W2Mo2Si5Ge3 in I4mm, #107 by rMS-RPBEl -> ΔEf -0.3 eV/atom
Ba2Au in R-3m, #166 by LAK (remark: doubtful: it includes the strain energy of another functional's geometry) -> ΔEf -0.6 eV/atom
Ca3Zn3Bi2SbH3 in R3, #146 by PET-MAD-S 1.6+D3(BJ) (machine-learned potential) -> ΔEf -0.6 eV/atom
K2AuBrCl3 in Amm2, #38 by HSE06 -> ΔEf -1.3 eV/atom